Within AM05, NaFeH3 (P63/mmc, hexagonal) (spins up-up-down-down) (remark: doubtful) is found to have an energy relative to the FM-initialized state of 139.6 meV per Fe atom.
Within DFT (r2SCAN), FeNbGe2 (Pmmn, orthorhombic) (spins up-down-up-down) (remark: doubtful) is found to have an energy relative to the FM-initialized state of 538.3 meV per Fe atom.